{"compound": "Rh-Sn-Pb compound Rh₆SnPb", "space_group": "C2/m, no. 12", "system": "atomic ordering with Cmmm symmetry", "method": "hybrid DFT (HSE06)", "density of states within about 0.4 eV of the Fermi energy [states/eV per atom]": 0.762}
{"compound": "PS₂Y₃", "space_group": "C2/m, no. 12", "system": "atomic ordering with Immm symmetry", "method": "DFT (LDA)", "density of states within about 0.4 eV of the Fermi energy [states/eV per atom]": 0.377}